Computed values

| compound | space group | theory | result |
|---|---|---|---|
| BaSrCuGeSi2 | #69 | r2SCAN meta-GGA | atomic volume 24.5 Å³/atom |
| Pt2InSn2 | P63/mmc | r2SCAN meta-GGA | L* 79; a* value 0.00; CIELAB b* -4; chroma C* 4 |
| CoPd2Pt6 | P-6m2 | r2SCAN meta-GGA | calculated fundamental gap including spin–orbit effects 0.00 eV |
| GeAs4Te7 | P-3m1 | HSE06 hybrid DFT | calculated direct gap E_g^dir 0.62 eV; calculated fundamental gap including spin–orbit effects 0.28 eV; calculated lowest direct bandgap including spin-orbit interaction 0.40 eV |
| RbPtPaS3 | Cmcm | r2SCAN+rVV10 | atomic volume 24.1 Å³/atom |
| PrGaTeO6 | P-31c | r2SCAN shifted to the HSE06 gap | ordinary-ray index of refraction at a wavelength of 589 nm 1.89; n_c(589 nm) 1.88 |
| LaYCo4B4 | #123 | r2SCAN meta-GGA | G-modulus 98.3 GPa; modulus of elasticity 241 GPa; Poisson ratio 0.23; density ρ 6.75 g/cm³; bulk modulus (K) 143 GPa; elastic anisotropy (universal index) 0.43 |
| Pb2ReF8 | P-1 | r2SCAN+rVV10 | total magnetic moment per atom 0.00 μB/atom |